Crystal  Symmetry  System  Method  Remark  Result
monoclinic Nb2NiS4Se2  No. 12  +2.4% shear strain between [001] and [010]  r²SCAN+D3(BJ)  -  average nearest-neighbor distance 2.339 Å; shortest S–neighbor distance in the first coordination shell 2.172 Å; longest S–X distance (X = first-shell neighbor) 2.598 Å
tetragonal IrTi3  No. 123  -  r²SCAN  -  bulk elastic modulus 176 GPa
monoclinic In4Rh2YLa  No. 12  at 3 GPa  optB88-vdW  -  DOS within ~0.4 eV of EF 0.508 states/eV per atom
rhombohedral FeLa2LiO6  No. 148  +0.75% uniaxial strain along [0001]  PBEsol  not the ground state  maximum atom-resolved spin moment 2.283 μB; E(ε) − E(0) 0.352 meV atom⁻¹; σ (uniaxial, tension positive) 1.520 GPa
ZnBAsO5  P3121  -  HSE12s  -  computed energy gap 4.23 eV
orthorhombic AlYGeO5  No. 55  +2.25% shear strain between [100] and [001]  PBEsol  doubtful  reciprocal of the direction-averaged inverse hole effective mass 1.296 mₑ
Rb2CaMgSb2  P-4m2  +1% uniaxial strain along [001], other dimensions held  GW (G₀W₀@PBEsol)  -  computed energy gap 1.78 eV
monoclinic C6H6IN  No. 11  -  LDA  doubtful: it includes the strain energy of another functional's geometry  ΔHf -0.06 eV atom⁻¹